Calculated properties

Formula, Space group, Case, Theory, Volume [Å³ per atom]
cubic ordered AlSb0.25As0.75, No. 215, under biaxial strain of +0.75% in the (001) plane, PET-MAD-S 1.6 (machine-learned potential), 24.7
orthorhombic AlGa2N3, No. 36, under biaxial strain of -2.4% in the (001) plane, PBEsol, 10.7
tetragonal NiPtSi2, No. 99, -, r2SCAN+rVV10, 13.0
trigonal ordered Cd0.25Zn0.75S, No. 156, [1-100] axis strained uniaxially by +1.2%, PBEsol, 20.6